{"compound": "LaIr intermetallic", "space_group": "Cmcm", "method": "r2SCAN+rVV10", "calculated band gap [eV]": 0.00}
{"compound": "GaAs:Be (N_Be = 10^17.8 cm⁻³, T_growth = 850 °C, anion share = 0.7)", "method": "r2SCAN", "log10 of the holes per cm³": 17.75, "acceptor level [eV]": 0.0202, "log10 of the solubility per cm³": 20.59, "supersaturation [eV]": -1.25}